Simulation summary

We ran LDA on the Hg_{In} defect in Zr₅InPb₃ [P6₃/mcm] (1/4 substitution) and found that its density of states within about 0.4 eV of the Fermi energy is 0.728 states/eV per atom.